According to r2SCAN, an O atom (bonded to 2 In and 2 Zn; 3.40 Å from the defect) at interstitial H (charge -1; as H on metal; nearest metals Zn at 1.6 Å, In at 2.1 Å, In at 2.3 Å, Zn at 2.6 Å and Zn at 3.1 Å) in In-Zn-O in the amorphous phase (In:Zn at. ratio 1:1) (remark: not checked against measurements; a learned potential made the glass; usually not the lowest form at this charge; includes a lasting rearrangement of the glass; without the cell's charged background, about 0.2 eV higher per unit of positive charge; with the core hole its sign may differ) has an initial-state O 1s core-level binding energy shift relative to the O average in the defect-free film of 0.49 eV and an initial-state O 1s core-level shift (CLS) from the same atom's binding energy in the pristine structure of 0.19 eV.

At the r2SCAN level, an O atom (bonded to 4 In; 3.12 Å from the defect) at interstitial H (charge -1; as a hydroxyl; nearest metals In at 2.6 Å, In at 2.7 Å, In at 2.8 Å, In at 2.9 Å and In at 2.9 Å) in a-In₂O₃ (remark: not checked against measurements; a learned potential made the glass; it may ionize in a larger cell; metals trap two of the electrons, and in HSE06 such forms are almost never as stable as charge +1; includes a lasting rearrangement of the glass; without the cell's charged background, about 0.2 eV higher per unit of positive charge; with the core hole its sign may differ) shows an initial-state O 1s core-level binding energy shift relative to the O average in the defect-free film of 0.09 eV and an initial-state O 1s core-level shift (CLS) from the same atom's binding energy in the pristine structure of -0.12 eV.

According to r2SCAN, an O atom (bonded to 1 In, 1 Ga and 1 Zn; to 2 In, 1 Ga and 1 Zn without the defect; 2.65 Å from the defect) at interstitial H (charge +1; as a hydroxyl; nearest metals Zn at 2.5 Å, Zn at 2.6 Å, Zn at 2.6 Å, In at 2.7 Å and In at 3.2 Å) in low-density a-InGaZnO₄ model with ρ = 5.24 g·cm⁻³ (remark: not checked against measurements; a learned potential made the glass; includes a lasting rearrangement of the glass; without the cell's charged background, about 0.2 eV higher per unit of positive charge; with the core hole its sign may differ) has an initial-state O 1s core-level binding energy shift relative to the O average in the defect-free film of -0.43 eV and an initial-state O 1s core-level shift (CLS) from the same atom's binding energy in the pristine structure of 0.07 eV.

At the r2SCAN level, an O atom (bonded to 2 Ga and 1 Zn; 2.81 Å from the defect) at interstitial H (charge -1; as a hydroxyl; nearest metals Zn at 2.5 Å, Zn at 2.6 Å, Zn at 2.7 Å, Zn at 3.0 Å and Zn at 3.0 Å) in Ga-Zn-O in the amorphous phase (Ga:Zn at. ratio 1:5) (remark: not checked against measurements; a learned potential made the glass; it may ionize in a larger cell; metals trap two of the electrons, and in HSE06 such forms are almost never as stable as charge +1; without the cell's charged background, about 0.2 eV higher per unit of positive charge; with the core hole its sign may differ) shows an initial-state O 1s core-level binding energy shift relative to the O average in the defect-free film of 0.23 eV and an initial-state O 1s core-level shift (CLS) from the same atom's binding energy in the pristine structure of 0.04 eV.